Crystal, Symmetry, System, Functional, Remark, Result
gas-phase dissociative electron attachment e⁻ + AsMe2(OtBu) → AsMe(OtBu) + CH3⁻, -, -, PBE0-D3(BJ)//ωB97X-D3(BJ), not checked against measurements, 0 K thermochemical limit for the reaction 2.70 eV
NbB2, P6/mmm, "Si diffusion via vacancies, substitutional on the Nb site, paired with V_Nb", r2SCAN meta-GGA, a structure wasn't relaxed in its final electronic state, Bader charge on Si in the most stable configuration 1.57 e; magnetic moment of Si in the lowest-energy state 0.35 μ_B; relaxation volume in the lowest-energy state -4.1 Å3; nearest silicon-boron separation in the lowest-energy state 2.07 Å
the gas-phase oxidative addition Ni(CO)3 + HF → NiHF(CO)3, -, -, r²SCAN-D4//ωB97X-D3(BJ), the same calculation in ωB97M-V missed its lab check on activation energies, 298 K activation enthalpy for the singlet channel measured from the separated-reactant asymptote 133.5 kJ mol⁻¹
monoclinic HfO2, -, "nearest-neighbor Ti_Hf–C_O pair, charge +1, spin 1/2, on the O site with 3 Hf at a mean 2.08 Å, about C1 symmetry, nucleus: O with 1 C at 1.39 Å, 1 Ti at 2.06 Å and 2 Hf at 2.34 to 2.56 Å, 1.39 Å from the atom with the most spin", PBEsol on HSE06 geometries, this charge is never the stable one, "¹⁷O isotropic hyperfine coupling constant -6.84 MHz; axial component of the ¹⁷O hyperfine tensor, (A∥ − A_iso)/2 -18.0 MHz; nuclear quadrupole coupling constant of ¹⁷O -6.42 MHz; site spin magnetisation (Voronoi-cell integration) 0.113 electrons"
Au(111) with a terrace F density of 0.9 per nm², -, "etch step *AuF + *F → AuF2(g) (the Au is an adatom, and takes F from the terrace), 1.16 nm² supercell", r²SCAN+rVV10, not checked against measurements; the open-shell product is less sure, E_rxn to the isolated products 2.49 eV; E_des(product) 2.94 eV
ordered Mg0.5Zn0.5Se, P-4m2, "Bi_Se center, atomically ordered alloy", r²SCAN+rVV10, the spin is unsure, "number of unpaired electrons (q = +3) 0.0; number of unpaired electrons (q = 0) 1; number of unpaired electrons (q = -1) 0.0; local magnetic moment on the Bi atom in charge state 0, within its PAW sphere 0.48 μ_B"
transfer of CdBr2 from the crystal to the gas phase, -, "P63mc, layered, Z(primitive) = 2", rev-vdW-DF2, this method missed its lab check on differences between like compounds; this functional's sublimation energies depend on the pseudopotentials, static sublimation energy without vibrational contributions 153.2 kJ mol⁻¹; Δ_subH at 298 K 149.7 kJ mol⁻¹
ZrSiO4, I41/amd, "nearest-neighbor Y_Zr–N_O pair, charge 0, spin 1, about Cs symmetry, nucleus: Zr with 7 O at 2.06 to 2.30 Å and 1 N at 2.26 Å, 2.26 Å from the atom with the most spin", PBEsol on HSE06 geometries, -, ⁹¹Zr quadrupole coupling constant C_Q -16.9 MHz; site spin magnetisation (Voronoi-cell integration) -0.017 electrons
"initially bare HfN(100), after adsorbing 7.4 F per nm²", -, "reaction F(g) → F(surface), 0.81 nm² cell", RPBE//r²SCAN+rVV10, not checked against measurements; r2SCAN+rVV10's magnetism here may be an artefact, mean reaction energy between zero coverage and this coverage -5.73 eV
"bilayer with ZrSe2 below and ZrSSe above, AbC AcB stacking, ZrSSe layered S-Zr-Se from the bottom", -, "stacking listed bottom to top, anions in uppercase, layers strained to a common in-plane lattice constant", r²SCAN+rVV10, not checked against measurements, vertical distance between the nearest atomic planes of adjacent layers 3.115 Å; potential step ΔV (upper minus lower vacuum) -45.6 mV; frequency of the shearing vibration between rigid layers 13.9 cm^-1; interlayer breathing mode frequency in the rigid-layer approximation 31.8 cm^-1; bottom-to-top interlayer electron transfer Δn -0.54 ×10¹² cm⁻²
"SiF3-N(SiH3)2 + H3PO4 reaction in water (Si–N bond breaking, silicon nitride cluster model)", -, "microsolvated by 6 extra waters, 1 mol/L etchant, associative route", ωB97M-V/SMD//B3LYP-D4, this method missed its lab check; ωB97M-V's Si-N barriers are far below those from measured etch rates, gas-phase electronic term ΔE‡_gas of the Gibbs energy of activation at 25 °C -33.9 kJ mol⁻¹; continuum solvation contribution to the Gibbs energy of activation at 25 °C 3.9 kJ mol⁻¹; zero-point component ΔE_ZPE of the Gibbs activation energy at 25 °C 3.7 kJ mol⁻¹; thermal enthalpy part of the Gibbs energy barrier at 25 °C -2.3 kJ mol⁻¹; entropic barrier −TΔS‡ at 25 °C 65.3 kJ mol⁻¹
clean Al(111), -, "C atom (bonded to 3 H and Al; one of 2 alike) of intact adsorbed AlMe2(OiPr), areal coverage of 0.91 per square nanometer", RPBE ΔSCF on r²SCAN+rVV10 geometries, "its lab check passed, but had no case like this", "E_B(C 1s) (E_F = 0, calibrated to one experimental line) 283.55 eV"
adsorbate-free AlN(10-10), -, "ordered monolayer of the phosphonic acid C4H11O3P (R-PO(OH)2 → RPO3H* + H*, R = butyl, H* on a surface anion), surface density 2.59 molecules per nm², 2 in each cell", optB88-vdW on rev-vdW-DF2 geometries, "this kind of calculation missed its lab check; such changes were mostly too negative; protons moved, so the layer isn't quite the equation's product", "surface-dipole contribution to the work function change on coating (vacuum-level step, no band bending) 0.96 eV"
gas-phase reaction of (η5-C5H5)In with CH3SH to form In(CH3S) and C5H6, -, -, transition-state theory with Eckart tunneling on CCSD(T)//ωB97X-D3(BJ), "the same calculation in ωB97M-V missed its lab check on rates; its basis overbinds saddles with such heavy atoms, so the barrier is probably too low", log10 k_HPL at 100 °C (k in cm³/molecule/s) -23.3; log10 k_HPL at 200 °C (k in cm³/molecule/s) -21.3; log10 k_HPL at 300 °C (k in cm³/molecule/s) -20.0; log10 k_HPL at 400 °C (k in cm³/molecule/s) -19.0
a-InGaZnO4, -, "Ga atom (bonded to 4 O; 2.81 Å from the defect) at an O vacancy with one H 4.1 Å away (charge -1; as H on metal; the missing O was bonded to 2 Ga and 1 Zn; the metals nearest to the vacant site are In at 2.0 Å, In at 2.1 Å, In at 2.4 Å, Ga at 2.8 Å and Ga at 3.5 Å)", r2SCAN meta-GGA, "such values missed their lab check; a learned potential made the glass; it may ionize in a larger cell; metals trap two of the electrons, and in HSE06 such forms are almost never as stable as charge +1", nuclear quadrupole coupling constant C_Q of ⁷¹Ga 23.8 MHz; η (EFG) 0.47
(N2)_i in amorphous In–Ga–Zn–O (In:Ga:Zn = 2:1:1), -, "charge 0, as an N2 molecule, with N bonded to In at 2.51 Å, and N bonded to Zn at 2.38 Å, In at 2.62 Å", r2SCAN meta-GGA, a learned potential made the glass, "distance between the two bonded nitrogen atoms 1.097 Å; highest local vibrational mode frequency of the defect (harmonic, frozen host) 2344 cm^-1; mean q_Bader of that N -0.06 e"